- wurtzite gallium(III) nitride, tin–hydrogen complex (Sn$_\text{Ga}$–H$_\text{i}$), charge +1, spin 1/2, about Cs symmetry, nucleus: Ga with 4 N at 1.93 to 1.96 Å, 3.23 Å from the atom with the most spin, mean of 2 alike: DD-PBE0 on HSE06 geometries (remark: this charge is never the stable one) e²qQ/h for ⁶⁹Ga -7.55 MHz, spin density integrated over the atom's Voronoi cell 0.001 electrons
- beta-Ga2O3 (C2/m), Tc on Ga's site, charge +2, spin 1, on the Ga site with 6 O at a mean 2.00 Å, about C1 symmetry, nucleus: Ga with 6 O at 1.91 to 2.16 Å, 3.14 Å from the atom with the most spin: DD-PBE0 on HSE06 geometries e²qQ/h for ⁶⁹Ga 14.1 MHz, spin density integrated over the atom's Voronoi cell 0.008 electrons